DFT results

According to harmonic transition-state theory on RPBE//rev-vdW-DF2, the reaction HCHO* → CH2* + O* on Ir(111) precovered with 1.9 hfac per nm² (1.61 nm² cell, hfac: hexafluoroacetylacetonate) has a log₁₀ of the forward rate constant k_f (s⁻¹) at 200 °C of -1.0, a log₁₀ of the forward rate constant k_f (s⁻¹) at 300 °C of 1.5, a log₁₀ of the forward rate constant k_f (s⁻¹) at 400 °C of 3.3 and a log10 of the reverse reaction rate per site in s⁻¹ at unit coverages and 300 °C of 0.2.